Simulation summary

DFT-r2SCAN gives CaCoPt₂Si₂ (Cmmm, No. 65) a computed energy band gap of 0.0 eV.